Calculated properties

tungstic oxide [P21/c, #14], W-site Ce (Ce(W)) / DD-RSH-CAM / shortest Ce–O bond length, q = -2 2.03 Å / displacement of Ce from the lattice site in charge state -2 0.13 Å